DFT results

r2SCAN+rVV10 run on film of KMgF₃ (100) on ZnSe (100) finished: ideal work of separation (W_sep) = 0.645 J m-2, shortest nearest-neighbour distance across the interface = 2.06 angstrom, dipole-induced potential shift at the interface = -0.409 eV
r2SCAN+rVV10 run on film of Gd₂BiO₂ (103) on Cu (111), lattice match 3 finished: ideal work of separation (W_sep) = 1.54 J m-2, shortest nearest-neighbour distance across the interface = 2.05 angstrom, contact potential difference Φ(film) − Φ(substrate) = -1.37 eV
r2SCAN+rVV10 run on Pbcn V2C(010) on Pm-3m ScPt3(110) finished: ideal work of separation (W_sep) = 4.48 J m-2, shortest nearest-neighbour distance across the interface = 1.98 angstrom, contact potential difference Φ(film) − Φ(substrate) = -1.04 eV
r2SCAN+rVV10 run on film of NaCl (100) on AcOBr (001) finished: ideal work of separation (W_sep) = 0.165 J m-2, shortest nearest-neighbour distance across the interface = 3.25 angstrom, dipole-induced potential shift at the interface = -0.251 eV
r2SCAN+rVV10 run on film of CaF₂ (111) on GaP (111)A, lattice match 3 finished: ideal work of separation (W_sep) = 0.711 J m-2, shortest nearest-neighbour distance across the interface = 2.14 angstrom, dipole-induced potential shift at the interface = -0.966 eV
r2SCAN+rVV10 run on film of Zr₃Al₃C₅ (0001) on LiI (100) (remark: this method failed a lab check: work of separation) finished: ideal work of separation (W_sep) = 0.445 J m-2
r2SCAN+rVV10 run on film of AlAsO₄ (0001) on ZrSe₂ (0001) finished: ideal work of separation (W_sep) = 0.299 J m-2, shortest nearest-neighbour distance across the interface = 2.57 angstrom, dipole-induced potential shift at the interface = 0.668 eV
r2SCAN+rVV10 run on Pnma GeS(100) on P63/mmc MoTe2(0001) finished: ideal work of separation (W_sep) = 0.343 J m-2, shortest nearest-neighbour distance across the interface = 3.57 angstrom, dipole-induced potential shift at the interface = 0.0775 eV
r2SCAN+rVV10 run on film of CaS (100) on RbErS₂ (101̄1), lattice match 2 finished: ideal work of separation (W_sep) = 0.326 J m-2, shortest nearest-neighbour distance across the interface = 2.91 angstrom, dipole-induced potential shift at the interface = 1.37 eV
r2SCAN+rVV10 run on film of Al (110) on SnF₄ (001), lattice match 2 (remark: this method failed a lab check: work of separation) finished: ideal work of separation (W_sep) = 2.03 J m-2
r2SCAN+rVV10 run on Fm-3m NaF(100) on P63/mmc WSe2(0001) finished: ideal work of separation (W_sep) = 0.246 J m-2, shortest nearest-neighbour distance across the interface = 3.21 angstrom, dipole-induced potential shift at the interface = -0.0712 eV
r2SCAN+rVV10 run on film of ZnSnP₂ (110) on ZnSe (110) finished: ideal work of separation (W_sep) = 1.44 J m-2, shortest nearest-neighbour distance across the interface = 2.31 angstrom, dipole-induced potential shift at the interface = -0.0199 eV
r2SCAN+rVV10 run on film of MgO (100) on Sr₄P₂O (101), lattice match 2 finished: ideal work of separation (W_sep) = 0.546 J m-2, shortest nearest-neighbour distance across the interface = 2.60 angstrom, dipole-induced potential shift at the interface = 0.424 eV
r2SCAN+rVV10 run on film of Au (110) on CsCl (110) (remark: this method failed a lab check: work of separation) finished: ideal work of separation (W_sep) = 0.611 J m-2
r2SCAN+rVV10 run on film of AgInTe₂ (001) on PbTe (100) finished: ideal work of separation (W_sep) = 0.259 J m-2, shortest nearest-neighbour distance across the interface = 3.31 angstrom, dipole-induced potential shift at the interface = 0.129 eV
r2SCAN+rVV10 run on film of MoSe₂ (0001) on monoclinic Al₂O₃ (100) finished: ideal work of separation (W_sep) = 0.398 J m-2, shortest nearest-neighbour distance across the interface = 3.20 angstrom, dipole-induced potential shift at the interface = -0.109 eV